Simulation summary

cobalt oxide Co₂O₃ [#60], (111) face, no spin by r2SCAN+U -> surface energy γ 2.57 J/m²